According to HSE06-D3(BJ)//r2SCAN+rVV10, Si2H6 adsorbed on amorphous HfO₂ with 6.7 OH per 100 Å² of surface (1.19 nm² cell) (remark: not checked against measurements; one patch of a glass that a learned potential made) has a molecular E_ads, negative for exothermic adsorption of -0.79 eV.